Calculated properties

V$_{6}$AlSn [Pm$\bar{3}$], cadmium dopant on an aluminum site, 1 in 4 by HISS → near-Fermi-level density of states (DOS, window half-width ≈ 0.4 eV) 0.643 states/eV per atom
ZrAu2, (100) film, about 7 Å thick, with Cu for the outermost Au by HSE06 → near-Fermi-level density of states (DOS, window half-width ≈ 0.2 eV) 0.378 states/eV per atom, DOS spin polarization near E$_{F}$ 45.29 %, largest single-site spin moment (m$_{max}$) 0.597 Bohr magnetons
WVO4 [Pbcn], (010) surface, 5.5 Å film by HSE06 (remark: not the ground state) → largest single-site spin moment (m$_{max}$) 2.265 Bohr magnetons
Y$_{4}$RuCu$_{3}$, (110) thin film, about 7 Å thick by PBEsol → lattice parameter a 4.802 angstrom, length of lattice vector b 13.74 angstrom, average nearest-neighbor distance ⟨d$_{NN}$⟩ 2.848 angstrom, thickness between the outermost atoms 4.879 angstrom
La$_{4}$Pd$_{4}$Zn$_{3}$Sn [Pm] by HSE06 → computed energy gap 0.00 eV
InGa$_{2}$AsSb$_{2}$ [Cm], (010) slab, 4.3 Å film by GAM (remark: doubtful: it includes the strain energy of another functional's geometry) → surface energy per unit area 0.24 J/m2
Cs2KRhF6 [Fm-3m], neutral Cs-on-K antisite, 40-atom cell, from the pure elements by PBEsol → defect formation enthalpy ΔH$_{f}$ 0.92 eV
C15 TiCo$_{2}$, cadmium dopant on a cobalt site, 1 in 16 by PBEsol → lattice parameter a 6.633 angstrom, average distance from the dopant site to its 6 nearest neighbors 2.458 angstrom, ΔV$_{atom}$/V$_{atom}$ 3.738 %
Cs$_{2}$YbBr$_{4}$ [I4/mmm] by DD-r2SCANH (remark: 4f levels left out) → computed energy gap 7.20 eV
USi [Pnma], (010) slab, 5.2 Å film by BEEF-vdW → net magnetic moment μ 0.94 μB/atom
YRh$_{2}$Pt [C2/m], cobalt dopant on a platinum site (site 1 of 2), 1 in 9 by r2SCAN → near-Fermi-level density of states (DOS, window half-width ≈ 0.4 eV) 0.666 states/eV per atom, DOS spin polarization near E$_{F}$ -4.05 %, net spin magnetisation per cell 1.449 Bohr magnetons, largest single-site spin moment (m$_{max}$) 1.835 Bohr magnetons
YCuSi [Pmmm], antimony dopant on a silicon site, 1 in 8 by HSE06 → near-Fermi-level density of states (DOS, window half-width ≈ 0.4 eV) 0.363 states/eV per atom
LiTlCl$_{4}$ [C2/m], nanosheet, 3 layers by HISS → computed lowest direct bandgap 3.988 eV
Mg$_{6}$YAg$_{4}$ [P$\bar{6}$m2], calcium dopant on a magnesium site (4-fold site), 1 in 18 by MACE-MPA-0 (machine-learned potential) → energy of substitution 0.22 eV
CaPd2Sn [Pmmn], neutral Pd vacancy, 32-atom cell by r2SCAN+SOC → near-Fermi-level density of states (DOS, window half-width ≈ 0.4 eV) 0.410 states/eV per atom
IrCo$_{2}$Ga [F$\bar{4}$3m], (110) slab, 8.2 Å film by r2SCAN+rVV10 → vacuum work function 5.04 eV